Calculated properties

Compound & Symmetry & Case & Theory & Ionization potential [eV] \\
\hline
tetragonal zinc diarsenide (ZnAs$_{2}$) & P4$_{3}$2$_{1}$2, tetragonal & (100) surface, 8.0 Å thick film & hybrid DFT (HSE06) & 4.78 \\